a free-standing (101) film of 6 cation layers cut from tetragonal (P42/nmc) Hf0.5Zr0.5O2, indexed on a 3.6 × 3.6 × 5.2 Å cell, Hf and Zr in alternate planes, with 2 H2O taken up on each face, doped with 1 Ge for Hf per 45 Å² cell, dopants in the outermost cation layer at the face with the higher vacuum level before doping
functional: one-shot HSE06 on r2SCAN+rVV10 orbitals and geometries
remark: not checked against measurements
Ge solution energy with rutile GeO2 as reactant and monoclinic HfO2 as product: -0.096 eV per Ge